First-principles data

LDA predicts that the (001) surface of Ba2IrO4 in I4/mmm (6.5 Å film) has a N(E) within ~0.2 eV of EF of 0.492 states/eV per atom.

HSEsol gives a free-standing 2D crystal of GeCr₂SiTe₆ in R3 (number of layers: 2) an ionization energy of 5.3 eV.